Simulation summary

tetragonal NiZrN (space group P4/nmm) by r2SCAN => E<sub>f</sub> -1.21 eV/atom
tetragonal PrThB<sub>4</sub>C<sub>4</sub> (space group P4/m) by r2SCAN => E<sub>f</sub> -0.47 eV/atom
hexagonal LiBaSb (space group P6<sub>3</sub>/mmc) by r2SCAN+rVV10 => E<sub>f</sub> -1.15 eV/atom
orthorhombic Tl<sub>3</sub>AgO<sub>2</sub> (space group Ibam) by r2SCAN => E<sub>f</sub> -0.34 eV/atom
NaAs4O6Br (space group P-31m) by r2SCAN+rVV10 => E<sub>f</sub> -1.37 eV/atom
trigonal Ag<sub>2</sub>PtBr<sub>6</sub> (space group P-31m) by r2SCAN+rVV10 => E<sub>f</sub> -0.35 eV/atom; vs experimental value: Ag2PtBr6 (phase not stated): formation enthalpy -0.458 eV/atom (single crystal, 298 K)
monoclinic BaI<sub>3</sub>Br (space group P2<sub>1</sub>) by r2SCAN+rVV10 => E<sub>f</sub> -1.32 eV/atom
tetragonal Cs<sub>3</sub>LaI<sub>4</sub>Br<sub>2</sub> (space group P-4) by r2SCAN => E<sub>f</sub> -1.94 eV/atom
tetragonal Zr<sub>2</sub>Ir (space group I4/mcm) by LDA => E<sub>f</sub> -0.67 eV/atom
hexagonal ThIr<sub>2</sub>Zn<sub>3</sub> (space group P6/mmm) by r2SCAN => E<sub>f</sub> -0.52 eV/atom
monoclinic Pr<sub>4</sub>Sc<sub>3</sub>Rh<sub>5</sub>O<sub>18</sub> (space group P2<sub>1</sub>) by r2SCAN => E<sub>f</sub> -2.55 eV/atom
Hf2CoIrBi2 (space group I-42d) by r2SCAN+rVV10 => E<sub>f</sub> -0.51 eV/atom
monoclinic RuAsTe (space group P2<sub>1</sub>/c) by r2SCAN => E<sub>f</sub> -0.34 eV/atom
tetragonal SrPtH<sub>3</sub> (space group I4/mcm) by r2SCAN => E<sub>f</sub> -0.64 eV/atom
rhombohedral Na<sub>2</sub>Ca<sub>2</sub>N (space group R-3m) by optB86b-vdW => E<sub>f</sub> -0.54 eV/atom
trigonal YSbSiO<sub>6</sub> (space group P312) by HSE06 => E<sub>f</sub> -2.57 eV/atom